DFT results

| Crystal | Symmetry | Theory | Result |
|---|---|---|---|
| rhombohedral AgScSeS | R3m, no. 160 | DFT (r2SCAN) | band gap pressure coefficient -40.7 meV/GPa; theoretical band gap volume deformation potential 2.77 eV; theoretical hydrostatic deformation potential of the lowest direct gap (dE/d ln V) 0.52 eV; bulk modulus under hydrostatic loading 68.1 GPa |
| Cs2Sn2O3 | Pnma | r2SCAN+rVV10 | band gap pressure coefficient 9.8 meV/GPa; theoretical band gap volume deformation potential -0.14 eV; theoretical hydrostatic deformation potential of the lowest direct gap (dE/d ln V) -0.28 eV; bulk modulus under hydrostatic loading 13.8 GPa |
| tetragonal SrY2PtO5 | P4/mbm, no. 127 | DFT (r2SCAN) | band gap pressure coefficient 16.8 meV/GPa; theoretical band gap volume deformation potential -2.46 eV; theoretical hydrostatic deformation potential of the lowest direct gap (dE/d ln V) -2.48 eV; bulk modulus under hydrostatic loading 147 GPa |
| monoclinic Th(C2O4)2·4H2O | C2/c, no. 15 | r2SCAN+rVV10 | band gap pressure coefficient 12.2 meV/GPa; theoretical band gap volume deformation potential -0.39 eV; theoretical hydrostatic deformation potential of the lowest direct gap (dE/d ln V) -0.30 eV; bulk modulus under hydrostatic loading 31.6 GPa |
| monoclinic Cu2CdSnSeS3 | Cm, no. 8 | DFT (r2SCAN) | band gap pressure coefficient 37.9 meV/GPa; theoretical band gap volume deformation potential -2.61 eV; theoretical hydrostatic deformation potential of the lowest direct gap (dE/d ln V) -2.61 eV; bulk modulus under hydrostatic loading 68.7 GPa |
| orthorhombic Ca2ZrSe4 | Pbam, no. 55 | r2SCAN+rVV10 | band gap pressure coefficient -48.2 meV/GPa; theoretical band gap volume deformation potential 2.61 eV; theoretical hydrostatic deformation potential of the lowest direct gap (dE/d ln V) 2.61 eV; bulk modulus under hydrostatic loading 54.3 GPa |
| rhombohedral LiIrF6 | R-3, no. 148 | DFT (r2SCAN) | band gap pressure coefficient -4.2 meV/GPa; theoretical band gap volume deformation potential 0.08 eV; theoretical hydrostatic deformation potential of the lowest direct gap (dE/d ln V) 0.29 eV; d ln M/d ln V 0.03; bulk modulus under hydrostatic loading 19.5 GPa |
| tetragonal AgInSiS4 | I-4, no. 82 | DFT (r2SCAN) | band gap pressure coefficient 96.5 meV/GPa; theoretical band gap volume deformation potential -3.60 eV; theoretical hydrostatic deformation potential of the lowest direct gap (dE/d ln V) -1.63 eV; bulk modulus under hydrostatic loading 37.4 GPa |